First-principles data

Crystal & Symmetry & lab value & Functional & Remark & Result \\
\hline
orthorhombic VClBr₃ & Pmn2₁ & - & HSE06+D3(BJ) & - & largest atomic spin magnetic moment 0.958 μB \\
tetragonal MoAu₃Zn₂ & P4/mmm & - & HSE06 & - & calculated E_gap 0.00 eV \\
tetragonal Mg₄TaO₅ & I4/m & - & PBEsol & doubtful: the cell is unstable against strain in DFT & elastic constant C11 221.8 GPa; elastic constant C12 125.7 GPa; elastic constant C13 90.75 GPa; elastic constant C33 345.1 GPa; elastic constant C44 65.46 GPa \\
rocksalt tin monotelluride & - & bulk modulus = 45.7 GPa (cubic, single crystal, 80 K, from single-crystal elastic constants) & PET-OMAD-S (machine-learned potential) & - & K_0 44 GPa \\